{"formula": "orthorhombic Pb₃SiGe₄", "sg": "Amm2, no. 38", "xc": "GGA-PBEsol", "cell volume per atom [Å^3/atom]": 28.8}
{"formula": "LiCuGa2Se4", "sg": "I-4", "xc": "GGA-PBEsol", "cell volume per atom [Å^3/atom]": 22.1}
{"formula": "orthorhombic ordered Hg₀.₂₅Mg₀.₇₅Te", "sg": "Amm2, no. 38", "case": "+2% uniaxial strain along [001]", "xc": "r²SCAN", "cell volume per atom [Å^3/atom]": 34.3}
{"formula": "Mg2Ni4As3P", "sg": "Amm2", "xc": "GGA-PBEsol", "cell volume per atom [Å^3/atom]": 14.7}
{"formula": "tetragonal intermetallic Ru₃AgCu₂", "sg": "P4/mmm, no. 123", "xc": "GGA-PBEsol", "cell volume per atom [Å^3/atom]": 13.4}
{"formula": "cubic intermetallic TaPtAl", "sg": "F4̄3m, no. 216", "xc": "EAM (force field)", "cell volume per atom [Å^3/atom]": 19.0}
{"formula": "orthorhombic intermetallic Ru₂Ti₃Al", "sg": "Amm2, no. 38", "xc": "PET-OMat-S (machine-learned potential)", "cell volume per atom [Å^3/atom]": 15.2}
{"formula": "rhombohedral In₇N₃Sb₄", "sg": "R3, no. 146", "xc": "LDA", "cell volume per atom [Å^3/atom]": 23.8}